Computed values

| Compound | System | Functional | Remark | Result |
|---|---|---|---|---|
| amorphous SiO2 with 4.1 OH groups/nm² | C atom (in a molecule with no bond to the surface; bonded to 3 F and C; one of 2 alike) of intact adsorbed hexafluoroacetylacetone (enol), surface coverage 0.69 nm⁻² | HSE06 ΔSCF on r²SCAN+rVV10 geometries | its lab check passed, but had no case like this; one small patch, and a learned potential made the glass; the surface is metastable, as it has a lower form | C 1s XPS peak position on a binding-energy scale zeroed at the adsorbate-free surface's vacuum level and calibrated with one measured line 298.64 eV |
| H/Ru(0001) (1 ML, fcc hollow) | C atom (in C8H25N4Ti, which has no bond to the surface; bonded to 3 H and N; one of 8 alike) of reacted Ti(NMe2)4 (turned into C8H25N4Ti (with H from the slab, with no bond to the surface)), surface coverage 0.99 nm⁻² | r²SCAN ΔSCF on r²SCAN+rVV10 geometries | its lab check passed, but had no case like this; other products may be lower; the hole is probably overscreened in this small cell; a charge-transfer final state, so the main line may lie higher | Fermi-referenced C 1s XPS binding energy calibrated to a single measured peak 286.85 eV |